Formula	Symmetry	System	Method	Cell volume per atom [Å³ per atom]
Mo3Al4	I4/mmm	-	r2SCAN meta-GGA	15.2
CsH3Zn2S2O10	C2/m	-	DFT (PBEsol)	12.7
Ca2Au3P	R-3m	-	DFT (PBEsol)	19.7
Sr2MgI6	C2/m	-	r²SCAN+D3(BJ)	42.3
AlB4N5	I-4	+3% uniaxial strain along [001]	GFN1-xTB (tight binding)	7.0
Sc2In2P3F3	C2	-3% uniaxial strain along [010]	HSE06 hybrid DFT	20.4
Cu6Pb	R-3m	-	DFT (PBEsol)	13.7
Ni2AgPb	Fm-3m	-	DFT-LDA	14.3